{"formula": "tetragonal Al6As5Sb", "sg": "P-4m2", "xc": "DFT (LDA)", "volume [Å³ per atom]": 23.5}